{"formula": "trigonal Bi2Ce3S", "sg": "P-3m1, No. 164", "case": "(11-21)-oriented surface", "xc": "r2SCAN", "surface energy γ [J m⁻²]": 0.90}